Computed values

Calculations on the (001) surface of rock-salt LiH (16.1 Å film) with PBE0@PBE yield a theoretical minimum direct band gap of 4.294 eV.
With r2SCAN+rVV10, we obtain for the (110) surface of zinc-blende GaBi (11.2 Å film) (remark: doubtful: the gap is so narrow that the bands may be crossed or inverted) a theoretical minimum direct band gap of 0.117 eV.
Calculations on the (11-20) surface of Cs₂FI (R-3m) (4.8 Å film) with HSE06@PBE yield a theoretical minimum direct band gap of 4.472 eV.
Calculations on the (001) surface of LiAlO₂ (P4₁2₁2) (6.3 Å film) with PW91 yield a theoretical minimum direct band gap of 3.839 eV.